Computed values

* initially bare m-HfO2(-111) after adsorption of 6.9 HF/nm², 1.31 nm^2 surface supercell: r2SCAN+rVV10 (remark: a rebuilt layer, which a real surface needn't reach) mean net atomic charge (Bader) of added F with 1 Hf neighbours -0.75 e, ⟨d(F–Hf)⟩ for added F bonded to 1 Hf 1.970 Å
* Si(111) bearing one H per top Si atom, following adsorption of 5.2 HF per nm², 1.15 nm^2 surface supercell: r2SCAN+rVV10 (remark: a rebuilt layer, which a real surface needn't reach) mean net atomic charge (Bader) of added H with 1 Si neighbours -0.66 e, ⟨d(H–Si)⟩ for added H bonded to 1 Si 1.487 Å